Q: What does DFT (PBEsol) give for the (1 1 0) facet of AlAs (10.1 Å slab)?
A: The ionization potential (IP) is 5.39 eV.
Experiment gives AlAs (F-43m) an ionisation energy of 6 eV.

Q: What does MACE-MPA-0 (machine-learned potential) give for SnMoSeS3 (space group Pm) (remark: doubtful: it includes the strain energy of another functional's geometry)?
A: The formation enthalpy is -0.41 eV per atom.